First-principles data

crystal, symmetry, case, method, remark, result, measured
GeTe, "P63/mmc, no. 194", -, PBEsol, -, B0 52 GPa, GeTe (R3m): bulk modulus = 49.9 GPa
SbSe2, "C2/m, no. 12", -1% biaxial strain in the (001) plane, r2SCAN+D3(BJ), -, average volume per atom 27 A^3/atom, -
TiWRu3Al3, "Pmm2, no. 25", -, HSE06, -, computed band gap Eg 0.0 eV, -
Cd6OTe5, P3m1, -, PBEsol+D3(BJ), doubtful: the smearing may have much effect on the result, computed band gap Eg 0.0 eV, -
FrCsAu6Se4, C2/m, +1.6% biaxial strain in the (010) plane, PBEsol, -, reciprocal of the direction-averaged inverse hole effective mass 0.421 m_0; strain energy 0.870 meV atom⁻¹; ⟨σ∥⟩ (tension positive) 0.299 GPa, -
Ta3NbRu3Co, "Amm2, no. 38", -, BEEF-vdW, doubtful: it includes the strain energy of another functional's geometry, ΔEf -0.2 eV/atom, -
C3H6N8, P-1, -, r2SCAN+D3(BJ), doubtful, CBM effective mass 4.17 m_0, -
NbMoNi3Al3, Pmm2, -, MACE-MPA-0 (machine-learned potential), without LO-TO splitting, top zone-centre optical mode 345 1/cm, -
Tm2PdPtAs2, "P-4m2, no. 115", -, PBEsol, -, net magnetic moment μ 0.6 μ_B/atom, -
C10H24Cu2N4O8, "P-1, no. 2", at 1 GPa, r2SCAN+D3(BJ), not the ground state; doubtful: two programs disagree under rVV10, cell length b 8.073 Å; length of lattice vector c 8.069 Å, -
CaCrMoO6, Cm, -, PBEsol, -, net magnetic moment μ 0.2 μ_B/atom, -
Sm2O2Se, "P-3m1, no. 164", -, HSE06, -, net magnetic moment μ 2.0 μ_B/atom, -
HfV2CrC4, "R3m, no. 160", -, SevenNet-l3i5 (machine-learned potential), -, modulus of rigidity (Hill average) 133.7 GPa; isotropic Young's modulus in the Voigt–Reuss–Hill (VRH) scheme 349.5 GPa; elastic stiffness c11 471.8 GPa; elastic stiffness c12 208.8 GPa; elastic stiffness c13 233.6 GPa; elastic stiffness c33 421.1 GPa, -
V4W3, "I4/mmm, no. 139", -, r2SCAN, -, a 3.076 Å; length of lattice vector c 21.31 Å; crystallographic density Dx 12.44 g/cc; mean nearest-neighbour distance 2.642 Å, -
Hf5Ga2C3, R-3m, +0.8% biaxial strain in the (10-10) plane, MACE-MPA-0 (machine-learned potential), -, average volume per atom 16 A^3/atom, -
Ag2HfSO6, "Fm-3m, no. 225", at 10 GPa, r2SCAN, doubtful, reciprocal of the direction-averaged inverse hole effective mass 3.994 m_0, -
CsSbH, "C2/m, no. 12", -, SCAN, doubtful: it includes the strain energy of another functional's geometry, ΔEf -0.3 eV/atom, -
PtSnMoSe6, "P3m1, no. 156", -, r2SCAN+rVV10, -, ΔEf -0.4 eV/atom, -
Ge3Hg3Se5Te, "C2/m, no. 12", -, MACE-MPA-0 (machine-learned potential), -, lowest zone-center optical phonon frequency (negative if imaginary) -117.6 1/cm, -
WTa2Mo2C5, R3m, -, PET-OMAD-S (machine-learned potential), -, modulus of rigidity (Hill average) 137.6 GPa; isotropic Young's modulus in the Voigt–Reuss–Hill (VRH) scheme 361.7 GPa; elastic stiffness c11 494.1 GPa; elastic stiffness c12 220.2 GPa; elastic stiffness c13 261.0 GPa; elastic stiffness c33 450.1 GPa, -
BaSrYVO6, "I-4, no. 82", -, r2SCAN, doubtful, CBM effective mass 1.14 m_0, -
ScPd2Cd, "Fm-3m, no. 225", -, TM, -, average volume per atom 17 A^3/atom, -
LiGaO2, R-3m, -, r2SCAN, doubtful, reciprocal of the direction-averaged inverse hole effective mass 1.407 m_0, -
Ti5Au, P4/mmm, -, PET-OMat-S (machine-learned potential), -, average volume per atom 17 A^3/atom, -
VRhPtPd, "P4mm, no. 99", -, r2SCAN, -, average volume per atom 14 A^3/atom, -
C18H16N2O4, "P-1, no. 2", at 3 GPa, rVV10, without LO-TO splitting, top zone-centre optical mode 3163 1/cm, -
Sc2BC2, I4/mmm, +0.75% biaxial strain in the (001) plane, WC, -, "near-Fermi-level density of states (DOS, window half-width ≈ 0.2 eV) 0.375 states/eV per atom", -
La2Ni4Sb2CN, C2/m, -, r2SCAN, -, "near-Fermi-level density of states (DOS, window half-width ≈ 0.2 eV) 0.676 states/eV per atom", -
AgPtAu6, "I4/mmm, no. 139", -, r2SCAN, -, ΔEf 0.0 eV/atom, -
Al5InP2As4, P3m1, "+2% uniaxial strain along [1-100], other dimensions held", DD-r2SCANH, -, computed band gap Eg 1.6 eV, -
YCuCoGe2, "I-4m2, no. 119", -, r2SCAN, -, net magnetic moment μ 0.3 μ_B/atom, -
MnAu2Ag6, "P-1, no. 2", +1% uniaxial strain along [100], PBEsol, -, a 4.037 Å; cell length b 6.313 Å; length of lattice vector c 6.474 Å; crystallographic density Dx 12.26 g/cc; mean nearest-neighbour distance 2.813 Å; shortest Au–neighbor distance in the first coordination shell 2.792 Å, -